Computed values

Calculations on the gas-phase ligand exchange Nb(N(CH3)2)5 + SiH2Cl2 → Nb(N(CH3)2)4Cl + SiH2ClN(CH3)2 with ωB97X-D3(BJ) yield a molar activation entropy from infinitely separated reactants along the singlet reaction path at 1 bar and 298 K of -224.1 J/(mol K) and a vibrational zero-point component of Δ‡H on the singlet PES referenced to the separated reactants of 17.3 kJ/mol. Calculations on moly disilicide (MoSi2) [#139] (0.2 at.% excess Si) with PBEsol + dilute-defect thermodynamics (remark: the same calculation in r2SCAN missed its lab check on diffusion in compounds; a lower path may exist; may not be converged with the cell's size) yield a Q_eff for basal-plane diffusion via Mo vacancies at 300 °C, E_f + E_m of 5.59 eV, a total effective activation energy Q for diffusion perpendicular to the c axis by the Si antisite/vacancy defect pair at 300 °C, sum of formation and migration terms of 4.21 eV, an in-plane (⟂ c) effective diffusion activation energy at 300 °C, divacancy mechanism, including formation and migration terms of 6.74 eV and an effective activation energy for Mo interstitial-mediated diffusion in the basal plane at 300 °C (formation + migration) of 12.16 eV. With HSE06 on r²SCAN+rVV10 geometries, we obtain for w-AlN with 6.25% Zr and 2.08% compensating vacancies on the cation sublattice ((0001) film at -2% biaxial strain, one quasi-random Al44Zr3N48 cell, lowest unconstrained path found for polarization reversal in 48 formula units) (remark: not checked against measurements) a polarization switching barrier of 75.0 meV per formula unit. Calculations on a surface O atom (bonded to 2 Si, and to Hf of the adsorbate; 0.5 Å below the adsorbate-free surface's top heavy atom) beside intact adsorbed Hf(OMe)4 on F-terminated amorphous SiO2 (4.1 F nm⁻²) (coverage 0.69 per nm²) with r²SCAN ΔSCF on r²SCAN+rVV10 geometries (remark: its lab check passed, but had no case like this; one small patch, and a learned potential made the glass; the surface is metastable, as it has a lower form; at best metastable, as a reacted form is lower) yield a binding energy E_b of the oxygen 1s level with respect to the vacuum level of the surface without adsorbates (calibrated to one measured line) of 538.52 eV, a XPS chemical shift of O 1s from the substrate component of -0.28 eV, an initial-state contribution to the O 1s core-level shift relative to the substrate peak of 0.01 eV and a core-hole screening contribution to the O 1s BE shift relative to the substrate signal of -0.29 eV.